DFT results

PBEsol gives the (100) Li2InSbSe4 surface (I-4m2) (13.9 Å thin film) an E_vac − EF of 4.84 eV. r²SCAN gives a neutral vacancy on the boron sublattice in MgNi3B (Pm-3m) (calculated in a cell of 35 atoms) an average outward displacement of the defect's nearest neighbors of -0.142 Å and a maximum host-atom displacement Δr_max of 0.168 Å.